Calculated properties

| formula | symmetry | theory | remark | wavenumber of the lowest-lying optical phonon at the Brillouin zone centre (negative if imaginary) [1/cm] |
|---|---|---|---|---|
| TaPt | P4/mmm | DFT-LDA | - | 120.0 |
| ScMn2Si2 | I4/mmm | r²SCAN | doubtful | 192.1 |